Calculated properties

Q: What does MACE-MPA-0+D3(BJ) (machine-learned potential) give for Ba3O7Pb2 (I4/mmm, tetragonal)?
A: The shear modulus (Hill average) is 44.96 GPa, the Young's modulus (Hill average) is 115.5 GPa, the Poisson's ratio (Hill average) is 0.284, the longitudinal speed of sound in a polycrystal is 4.451 km/s, the transverse speed of sound in a polycrystal is 2.443 km/s and the elastic Debye temperature is 313.9 K.

Q: What does GGA-PBE give for B1 PbS (R3m symmetry prior to optimization)?
A: The shear modulus (Hill average) is 31.17 GPa, the Young's modulus (Hill average) is 78.66 GPa, the elastic constant C11 is 130.9 GPa, the elastic constant C12 is 17.16 GPa and the elastic constant C44 is 20.34 GPa.
As measured, PbS (Fm-3m) has a shear modulus of 32.6 GPa (galena, isotropic mean value for mineral), a Young's modulus of 70.2 GPa (rock salt, ultrasonic sound velocity), a C11 of 127 GPa (rock salt, 300 K), a C12 of 29.8 GPa (cubic) and a C44 of 24.8 GPa (300 K).

Q: What does PET-OMat-S (machine-learned potential) give for Al2GaIn5S8 (C2, monoclinic)?
A: The volume is 24.8 Å³/atom.

Task: estimate the PET-OMat-S (machine-learned potential) result for BHf4Mo2N (P-3m1, trigonal).
Answer: formation energy -0.38 eV/atom

Q: What does PBE+D3(BJ) give for HfS4Sn (P-3m1, trigonal) (+1.6% (0001) biaxial strain)?
A: The volume is 22.5 Å³/atom.

Q: What does PET-MAD-S 1.6+D3(BJ) (machine-learned potential) give for AlAsBN (P-6m2, hexagonal) (remark: without LO-TO splitting)?
A: The highest zone-center phonon is 952 cm-1.

Q: What does PW91 give for FeSi-type CoSi (-1% (001) biaxial strain)?
A: The volume is 10.8 Å³/atom.

Q: What does GGA-PBE give for BInN3Sc (P-3m1, trigonal)?
A: The volume is 13.2 Å³/atom.

Task: estimate the LAK result for an atomically thin sheet of S2Zr.
Answer: lowest optical phonon at the zone centre (negative if imaginary) 152.0 cm⁻¹

Q: What does r²SCAN give for BiNb6Sb (Pm-3, cubic) (+1.5% shear, axes [001] and [110])?
A: The mean distance to the nearest neighbour is 2.709 Å, the shortest distance from Nb to its first shell of neighbours is 2.623 Å and the longest distance from Nb to its first shell of neighbours is 3.288 Å.

Task: estimate the GGA-PBE result for LiNiO2 (P4/mmm, tetragonal).
Answer: lattice constant a 2.896 Å, lattice constant c 3.836 Å, density 5.038 g/cm³, mean distance to the nearest neighbour 1.918 Å, shortest distance from Li to its first shell of neighbours 1.918 Å and longest distance from Li to its first shell of neighbours 2.048 Å
In the lab, LiNiO2 (layered, R-3m) shows a density of 4.8 g/cm³ (theoretical (crystallographic) density).

Q: What does MS2 give for SbO2 (I41/amd)?
A: The density of states within about 0.2 eV of the Fermi level is 0.207 states/eV per atom.

Task: estimate the PBE+D3 result for wurtzite AsGa.
Answer: shear modulus (Hill average) 40.10 GPa, Young's modulus (Hill average) 100.3 GPa, elastic constant C11 125.5 GPa, elastic constant C12 44.15 GPa and elastic constant C13 28.06 GPa
Experiment gives AsGa (F-43m) a shear modulus of 48.7 GPa and a Young's modulus of 117 GPa.

Q: What does SevenNet-l3i5 (machine-learned potential) give for Hf2TiSnO8 (Immm) (+0.75% uniaxial strain along [010])?
A: The energy relative to the unstrained cell is 0.650 meV/atom and the uniaxial stress, positive in tension is 2.297 GPa.

Q: What does r²SCAN give for O4TiV (Imm2, orthorhombic)?
A: The density of states within about 0.2 eV of the Fermi level is 0.191 states/eV per atom, the spin polarisation near the Fermi level is 99.99 % and the largest spin moment on one atom is 0.830 μB.

Q: What does GGA-PBEsol give for In2GaAlO6 (R3)?
A: The formation energy is -2.01 eV/atom.